| Compound | Symmetry | System | Theory | Remark | net magnetization [Bohr magnetons per atom] |
|---|---|---|---|---|---|
| GdP | Fm-3m | (110) surface, 10.0 Å film | PBEsol | - | 3.50 |
| tetragonal Fe₂Ni₂Pd | #127 | - | PBEsol+SOC | - | 1.47 |
| cubic AlFe₂Mo | #225 | (110) slab, film thickness 10.2 Å | r2SCAN | not the ground state; doubtful | 0.72 |
| orthorhombic Co₃Si | #63 | - | HISS | doubtful: the cells may be in different spin or electronic states, so their differences needn't come from the stated change | 1.15 |
| tetragonal Co₂CsS₂ | #139 | (100) slab, film thickness 3.7 Å | r2SCAN | - | 0.56 |
| Rh2CoAl | - | (11-20) film, about 8 Å thick, with Ni for the outermost Al | PBEsol | - | 0.46 |
| NdScGe | I4/mmm | - | r2SCAN | - | 1.36 |
| tetragonal AlCoGe | #129 | (100) slab, film thickness 5.8 Å | optB86b-vdW | - | 0.08 |
| orthorhombic O₄TiV | #19 | - | BEEF-vdW | - | 0.17 |
| monoclinic Ni₆PtZn₂ | #12 | (100) slab, film thickness 15.1 Å | PBEsol | - | 0.27 |
| trigonal MnO₆SrTe | #149 | (112̄0) slab, film thickness 5.1 Å | r²SCAN+rVV10 | - | 0.33 |
| orthorhombic S₄SnV | #74 | - | TM | - | 0.17 |
| trigonal Co₄IrNi₃ | #156 | (112̄0) slab, film thickness 3.8 Å | HSE12s | doubtful: the cells may be in different spin or electronic states, so their differences needn't come from the stated change | 1.48 |
| tetragonal BiMn₂Pd₁₂Sb | #139 | - | TASK | - | 0.63 |
| rhombohedral CrCuS₂ | #160 | (112̄0) slab, film thickness 5.2 Å | AM05 | - | 0.75 |
| Br₃RbV | - | (101̄0) slab, ~13 Å thick, outermost Rb replaced by Na | PBEsol | - | 0.60 |
| trigonal CoCu₂Ni | #156 | (112̄0) slab, film thickness 3.7 Å | PBEsol | - | 0.65 |
| trigonal BaBiO₆Rh | #149 | (112̄0) slab, film thickness 8.1 Å | LDA | - | 0.07 |
| tetragonal CrO₄Pd | #109 | (110) slab, film thickness 4.5 Å | r²SCAN+rVV10 | - | 0.00 |
| tetragonal CoLaSb₂ | #129 | - | WC | - | 0.24 |
| Fe3Ir | Pmmn | (100) surface, 8.0 Å film | HSE06 | - | 2.54 |
| tetragonal FeGe₃V₄ | #140 | (101) slab, film thickness 8.5 Å | r2SCAN | doubtful | 0.35 |
| Ta2VO6 | C2/m | - | PBEsol | - | 0.33 |
| trigonal AgCuF₈Ti | #156 | - | r²SCAN+SOC | - | 0.09 |